Simulation summary

Within r2SCAN, Cu_Al in delafossite silver aluminate (space group R-3m) (1 in 7) is found to have a lattice constant a of 2.892 Å, a lattice constant c of 18.39 Å, a mean distance from the doped site to its 6 nearest neighbours of 1.995 Å and a change in volume per atom of 0.916 %.
Within LDA, Ru_Ga in chalcopyrite silver gallium selenide (1 in 10) (remark: doubtful: it includes the strain energy of another functional's geometry) is found to have a substitution energy of 2.8 eV.
a (110)-oriented orthorhombic Y₄CN surface (space group Imma) (10.0 Å film) was studied in PBEsol, where its surface energy equals 1.0 J/m².
Within HISS, a (110)-oriented orthorhombic Ni₂Co₂GeSi₃ surface (space group Fmm2) (4.4 Å film) (remark: doubtful: it includes the strain energy of another functional's geometry) is found to have a surface energy of 1.1 J/m².
A neutral Ba vacancy (site 1 of 2) in Ba3HfFe2O9 (space group P-3m1) (30-atom cell, from the pure elements) was studied in r2SCAN (remark: doubtful: two programs disagree under PBEsol), where its formation energy equals 9.4 eV.
Within MS0, Cl substituting for S (site 2 of 2) in Ge3S2Se (space group P21/m) (1 in 8) (remark: doubtful: it includes the strain energy of another functional's geometry) is found to have a substitution energy of 0.3 eV.
tetragonal Bi₄SnSc₅ (space group I4/m) was studied in PET-MAD-S 1.6 (machine-learned potential), where its elastic constant C44 equals 6.15 GPa and its Poisson's ratio (Hill average) equals 0.365.
Within MS-PBEl, a film with its surfaces parallel to the (100) planes of manganese aluminum (about 8 Å thick (on the ordered crystal's own axes)) is found to have a density of states within about 0.2 eV of the Fermi level of 0.577 states/eV per atom, a spin polarisation near the Fermi level of -32.66 % and a largest spin moment on one atom of 3.132 μB.
Bi_Te in tetragonal Zn₃BeTe₄ (space group I-42m) (1 in 16) was studied in r2SCAN, where its substitution energy equals 2.1 eV.
Within r2SCAN, Mg_Li (next to 3 Bi) in hexagonal Li₂Ba₂SbBi (space group P-6m2) (1 in 8) is found to have a lattice constant a of 4.968 Å, a lattice constant c of 9.273 Å, a mean distance from the doped site to its 3 nearest neighbours of 2.899 Å and a change in volume per atom of 0.516 %.
Al_Ge (next to 2 Ge and 2 Si) in monoclinic Sn₂Ge₃Si₇ (space group Cm) (1 in 9) was studied in mBJ, where its theoretical widest gap near the Fermi level equals 0.805 eV and its theoretical gap between filled and empty levels equals 0.000 eV.
A neutral U vacancy in U2N2Te (space group P-3m1) (30-atom cell, from the pure elements) was studied in BEEF-vdW (remark: doubtful: it includes the strain energy of another functional's geometry), where its formation energy equals 3.7 eV.
Ag_Pt[0] in orthorhombic AgPdPtMg (space group Pmmm) (32-atom cell, from the pure elements) was studied in rev-vdW-DF2 (remark: doubtful: it includes the strain energy of another functional's geometry), where its formation energy equals 0.3 eV.
Within PET-OMat-S (machine-learned potential), V_Mn[0] (site 1 of 3) in orthorhombic Co₆FeMn₅ (space group Cmmm) (36-atom cell, from the pure elements) is found to have a formation energy of 2.4 eV.
Within TM, monoclinic Pt₃TeSe₃S₂ (space group Cm) is found to have a density of states within about 0.4 eV of the Fermi level of 0.221 states/eV per atom.
Within r2SCAN+rVV10, Pb_Ag in tetragonal Ag₄LaMg₈ (space group I4/mmm) (12.5% Pb) is found to have a density of states within about 0.4 eV of the Fermi level of 0.435 states/eV per atom.